SevenNet-l3i5 (machine-learned potential) gives a cadmium substitutional on aluminum (site 1 of 2) in AlF3 (aluminium fluoride) in Cmcm (1 in 6) a substitution energy of 7.95 eV.
r2SCAN gives an aluminum substitutional on cadmium in CdTe (cadmium telluride) (1 in 16) a substitution energy of 1.20 eV.
rev-vdW-DF2 gives a cadmium substitutional on antimony (next to 6 Se) in GeSb2Se2Te2 in R3m (1 in 8) a substitution energy of -0.46 eV.
rev-vdW-DF2 predicts that a boron substitutional on silicon (next to 3 Si and 1 Sn) in SnSi3 in R3m (1 in 21) (remark: doubtful: it includes the strain energy of another functional's geometry) has a substitution energy of 0.89 eV.